When ZnGeN$_2$ [Pmc2$_1$, orthorhombic] is calculated with DFT (r2SCAN), the shear modulus is 102 GPa and the Young's modulus is 259 GPa.

We ran DFT (r2SCAN) on DyTaB$_4$ [P6/mmm, hexagonal] and found that its shear modulus is 227 GPa and its Young's modulus is 516 GPa.

We ran DFT (PBEsol) on ScCuGa$_4$ [I4/mmm, tetragonal] and found that its shear modulus is 49 GPa and its Young's modulus is 124 GPa.

We ran DFT (r2SCAN) on ScTiNi$_2$ [P4/mmm, tetragonal] and found that its shear modulus is 45 GPa and its Young's modulus is 122 GPa.